Calculated properties

[r2SCAN+rVV10] α-cristobalite SiO₂(101) slab with 4.9 single Si–OH groups per square nanometer of surface, reaction O-Mg(C5H5)* + H2O2 → O-Mg(OOH)* + CpH (co-reactant's ligand exchange; following O-H* + MgCp2 → O-Mg(C5H5)* + CpH; the grafted Mg is bonded to one O and one OH of the surface), simulation cell of area 1.63 nm²: saddle-point distance R(H···C) of the bond formed in the reaction = 1.34 Å, saddle-point distance R(Mg···O) of the bond formed in the reaction = 2.01 Å, TS bond length of the scissile O-H bond = 1.31 Å, Mg-C distance at the transition state (a bond that the reaction breaks, shortest of 5) = 2.37 Å, Mg-C distance at the transition state (a bond that the reaction breaks, longest of 5) = 3.08 Å, lower bound on the imaginary frequency of the transition state = 767 cm^-1